formula, symmetry, system, theory, remark, result
Ac2CoSnO6, C2/m, "neutral vacancy on the Ac sublattice (V_Ac), calculated in a cell of 30 atoms", PBEsol, "not the ground state; doubtful: the moment doesn't fit the electron count, so bands are partly filled on this k-mesh", net spin moment of the cell 11.57 μB; largest spin moment on one atom 2.766 μB
Sr2OsH6, Fm-3m, "neutral native Os interstitial (Os_i), calculated in a cell of 72 atoms", MGGAC, -, net spin moment of the cell 1.992 μB; largest spin moment on one atom 1.144 μB
chalcopyrite-type ZnSiP2, -, "Zn-site Hf (Hf_Zn), 1 out of 8", PBEsol, doubtful, net spin moment of the cell 0.295 μB; largest spin moment on one atom 0.098 μB
UWB4, Cmmm, "neutral W vacancy, 24-atom cell", r2SCAN, doubtful, net spin moment of the cell 5.961 μB
Mg3Al2Se6, R3, "neutral native Al interstitial (Al_i), calculated in a cell of 33 atoms", PBEsol, doubtful, net spin moment of the cell 0.334 μB; largest spin moment on one atom 0.046 μB
LiSbF6, R-3, "Li-site Hg (Hg_Li), 1 out of 4", PBEsol, doubtful, net spin moment of the cell 0.406 μB; largest spin moment on one atom 0.159 μB
Ca2H3Br, P-3m1, "neutral Ca interstitial, 54-atom cell", PBEsol, -, net spin moment of the cell 2 μB; largest spin moment on one atom 0.207 μB
La2PbTiO6, R3, "Pb-site Cu (Cu_Pb), 1 out of 4", r2SCAN+rVV10, -, net spin moment of the cell 1 μB; largest spin moment on one atom 0.408 μB
Cs2PtF6, P-3m1, "Sr substituting for Cs, 25% Sr", mBJ, -, net spin moment of the cell 1 μB; largest spin moment on one atom 0.717 μB
Ga2Al2P3Sb, P3m1, "Ge substituting for Al (next to 3 P and 1 Sb), 12.5% Ge", PBE0, "doubtful: the moment doesn't fit the electron count, so bands are partly filled on this k-mesh", net spin moment of the cell 0.500 μB; largest spin moment on one atom 0.042 μB
ScIn5N6, P3m1, "neutral In vacancy (site 4 of 5), 36-atom cell", MVS, -, net spin moment of the cell 3 μB; largest spin moment on one atom 0.597 μB
L12 Ni3Fe, Pm-3m, "Rh substituting for Ni, 1 in 24", MS1, doubtful, net spin moment of the cell 43.03 μB
Li2HfTeO6, R3, "neutral vacancy on the Hf sublattice (V_Hf), calculated in a cell of 70 atoms", PBEsol+SOC, -, "net spin moment of the cell 3.998 μB; largest spin moment on one atom 0.557 μB; largest orbital moment on one atom, in size 0.008 μB"
elpasolite Cs2NaYCl6, -, "Cl-site S (S_Cl), 1 out of 24", PBEsol, -, net spin moment of the cell 1 μB; largest spin moment on one atom 0.665 μB
KLaTi2O6, Imm2, "O-site P (P_O) (site 2 of 3), 1 out of 24", PBEsol, -, net spin moment of the cell 1 μB; largest spin moment on one atom 0.410 μB
MgSe2, Pnnm, "neutral vacancy on the Mg sublattice (V_Mg), calculated in a cell of 24 atoms", r2SCAN+D3(BJ), doubtful, net spin moment of the cell 0.436 μB; largest spin moment on one atom 0.046 μB